First-principles data

Q: What does PET-OMat-S (machine-learned potential) give for Ag₃Ni₃Sn₂ (Pm)?
A: The cell volume per atom is 16.1 Å^3/atom.